Within a collision-limit estimate on ωB97M(2)//PBE0-D3(BJ), the gas-phase reaction MnH(CO)5 → Mn(CO)5 + H (remark: not checked against measurements) is found to have a log10 k∞ (s⁻¹), upper bound, 200 °C of -15.1, a log10 k∞ (s⁻¹), upper bound, 300 °C of -9.5 and a log10 k∞ (s⁻¹), upper bound, 400 °C of -5.6.
the gas-phase reaction Rh(CO)4 → Rh(CO)3 + CO was studied in a collision-limit estimate on r²SCAN-D4//PBE0-D3(BJ) (remark: not checked against measurements), where its log10 k∞ (s⁻¹), upper bound, 200 °C equals 5.5, its log10 k∞ (s⁻¹), upper bound, 300 °C equals 7.8 and its log10 k∞ (s⁻¹), upper bound, 400 °C equals 9.3.
the gas-phase reaction SbCl2(NiPr2) → SbCl2 + NiPr2 was studied in a collision-limit estimate on ωB97M-V//PBE0-D3(BJ) (remark: not checked against measurements), where its log10 k∞ (s⁻¹), upper bound, 200 °C equals -5.4, its log10 k∞ (s⁻¹), upper bound, 300 °C equals -1.0 and its log10 k∞ (s⁻¹), upper bound, 400 °C equals 2.2.
Within a collision-limit estimate on ωB97M(2)//PBE0-D3(BJ), the gas-phase reaction MgCp(NH2) → MgCp + NH2 (remark: not checked against measurements) is found to have a log10 k∞ (s⁻¹), upper bound, 200 °C of -21.4, a log10 k∞ (s⁻¹), upper bound, 300 °C of -14.8 and a log10 k∞ (s⁻¹), upper bound, 400 °C of -10.2.